Simulation summary

Q: What does DFT-HSE06 give for Cu2ZnIn2S5 (space group Cm)?
A: The calculated band gap is 1.16 eV.

Task: estimate the r²SCAN+rVV10 result for the (11-22) surface plane of CaSnTeO6 (space group P312).
Answer: surface energy σ 1.31 J/m^2

Task: estimate the DFT-HSE06 result for zirconium aluminum carbide (ZrAl8C7) (space group R-3m).
Answer: calculated minimum vertical gap between the valence and conduction bands 1.16 eV, calculated E_g (with SOC) 0.41 eV, density 3.50 g/cm^3 and energy above the lowest-energy combination of other phases 13 meV per atom

Task: estimate the rev-vdW-DF2 result for calcium sulfide (Ca4S3) (space group R-3m).
Answer: volume 25.5 Å³ per atom

Task: estimate the DFT-r2SCAN result for titanium tin oxide (TiSnO4) (space group P-42_1m).
Answer: bulk elastic modulus 219 GPa

Task: estimate the DFT-r2SCAN result for intermetallic NaYAu2 (space group Fm-3m) (spin polarization neglected).
Answer: volume 21.4 Å³ per atom

Task: estimate the RPBE result for the (010) surface of TaNiTe2 (space group Pmna).
Answer: RPBE adsorption energy of OOH 4.73 eV

Task: estimate the DFT-r2SCAN result for the (1 0 0) surface plane of yttrium platinum germanide (YPtGe) (space group Pnma).
Answer: work function Φ 2.51 eV

Q: What does the study of doping limits (r²SCAN, against HSE06's band edges) give for magnesium sesquicarbide (Mg2C3) (space group C2/m)?
A: The E_CBM − E_pin for n-type doping is 0.11 eV and the p-type dopability limit above the valence band edge is 0.32 eV.

Task: estimate the DFT-PBEsol result for Cu2CdGeTe4 (space group I-42m).
Answer: volume 27.9 Å³ per atom

Q: What does DFT-r2SCAN give for the (1 1 -1) surface plane of intermetallic Nb5Mo (space group C2/m)?
A: The surface energy σ is 2.64 J/m^2.

Q: What does DFT-HSE06 give for In3AsSe6 (space group P-1)?
A: The calculated minimum vertical gap between the valence and conduction bands is 1.95 eV.